Simulation summary

At the r2SCAN level, V$_{2}$FeSe$_{4}$ [C2/m] shows a volume of 19 Å³/atom. At the HSE06 level, LaScTa2(PO4)4(SO4)2 [P1] shows a volume of 15 Å³/atom.